Calculated properties

Within r2SCAN+rVV10, K in an interstitial position (K_i) in rhombohedral Bi3SbTe6 [R-3m] (an ordered alloy) is found to have a minimum K–Te interatomic distance in charge state +1 of 3.12 Å.
Within HSE, a K atom occupying a Mo lattice site (K_Mo) in 2H-MoTe2 (remark: this charge state isn't settled) is found to have a minimum K–Te interatomic distance in charge state -3 of 2.99 Å and a potassium displacement from the lattice site in the -3 charge state of 0.09 Å.